Computed values

| Formula | Symmetry | Case | Theory | Remark | Result |
|---|---|---|---|---|---|
| Pb₃Sn₃SeTe₅ | P2/m, No. 10 | point defect Bi_Pb (next to 6 Te), 1 in 6 | HSE06 | - | calculated gap between filled and empty levels 0.000 eV |
| CrPdAg₂ | P4/mmm, No. 123 | - | SevenNet-l3i5 (machine-learned potential) | doubtful: it relaxed to a cell whose proportions differ from the given one's by over 8% | volume 16.9 Å³ per atom |
| PtPd₉Ag₂ | P4/mmm, No. 123 | neutral point defect Ag_Pd (site 2 of 4), 24-atom cell, from the pure elements | PET-OMat-S (machine-learned potential) | - | formation energy -0.06 eV |
| CaScSe₂ | P4/nmm, No. 129 | - | PET-MAD-S 1.6 (machine-learned potential) | - | shear modulus (Hill average) 36.70 GPa; Young's modulus (Hill average) 92.06 GPa; elastic constant C11 111.7 GPa; elastic constant C12 62.92 GPa; elastic constant C13 19.12 GPa; elastic constant C33 136.6 GPa |
| SnGe2Te6 | C2/c | - | HSE06 | - | calculated band gap 0.75 eV |
| CoCu₅Al(112̄0) surface | R3m, No. 160 | 3.8 Å film | EAM (force field) | - | surface energy 1.75 J/m² |
| ScSnO₂(112̄0) surface | R3̄m, No. 166 | 4.8 Å film | PBEsol | doubtful | work function 3.92 eV |
| BiSBr | P2₁/m, No. 11 | ultrathin sheet, 3 layers | rVV10 | - | mean electron effective mass 0.23 electron masses |
| Ta₇Ir₆ | R3̄m, No. 166 | - | PBEsol | - | density of states within about 0.4 eV of the Fermi level 0.810 states/eV per atom |
| PdCu₂(001) surface | I4/mmm, No. 139 | 13.4 Å film | HSE06 | doubtful: it includes the strain energy of another functional's geometry | surface energy 1.44 J/m² |
| Ti₈Ir₂Ga(110) surface | C2/m, No. 12 | 4.1 Å film | r2SCAN | - | density of states within about 0.2 eV of the Fermi level 1.059 states/eV per atom |
| BaAu2SnSe2S2 | C2 | - | mBJ | - | mean electron effective mass 0.62 electron masses |